First-principles data

At the r2SCAN level, PdAl2 (Im-3m) shows a shear modulus G of 50 GPa and a Young's modulus E of 131 GPa.
At the r2SCAN+U level, MoB2O6 (C2) shows a shear modulus G of 41 GPa and a Young's modulus E of 100 GPa.
At the r2SCAN level, Yb2ScTaO6 (P21/c) shows a shear modulus G of 89 GPa and a Young's modulus E of 228 GPa.
According to PBEsol, hexagonal VTiSi (P6̄2m, No. 189) has a shear modulus G of 82 GPa and a Young's modulus E of 213 GPa.
At the PBEsol level, CaScS2 (R-3m) shows a shear modulus G of 56 GPa and a Young's modulus E of 138 GPa.
At the r2SCAN+rVV10 level, tetragonal YOCl (P4/nmm, No. 129) shows a shear modulus G of 42 GPa and a Young's modulus E of 108 GPa.
At the r2SCAN level, Mo2Tc2C3 (C2/m) shows a shear modulus G of 92 GPa and a Young's modulus E of 241 GPa.
At the r2SCAN level, orthorhombic ZrNiTe₂ (Pmna, No. 53) shows a shear modulus G of 14 GPa and a Young's modulus E of 35 GPa.
At the r2SCAN level, Ta2V2C3 (C2/m) shows a shear modulus G of 144 GPa and a Young's modulus E of 361 GPa.
At the r2SCAN+rVV10 level, monoclinic SnGaF₇ (P2₁, No. 4) shows a shear modulus G of 48 GPa and a Young's modulus E of 102 GPa.
According to r2SCAN, monoclinic Cu₃POSe₃ (Cm, No. 8) has a shear modulus G of 22 GPa and a Young's modulus E of 59 GPa.
At the r2SCAN level, orthorhombic Pd₁₆Se₃ (C222, No. 21) shows a shear modulus G of 22 GPa and a Young's modulus E of 62 GPa.
According to r2SCAN, tetragonal ThSiS₄ (I4₁/amd, No. 141) has a shear modulus G of 26 GPa and a Young's modulus E of 70 GPa.
According to r2SCAN, cubic PtLaSb (F4̄3m, No. 216) has a shear modulus G of 28 GPa and a Young's modulus E of 75 GPa.
According to r2SCAN, BaLaY4O8 (P21/m) has a shear modulus G of 66 GPa and a Young's modulus E of 169 GPa.
According to r2SCAN, orthorhombic SnGa₂Ta₅ (Fmmm, No. 69) has a shear modulus G of 87 GPa and a Young's modulus E of 226 GPa.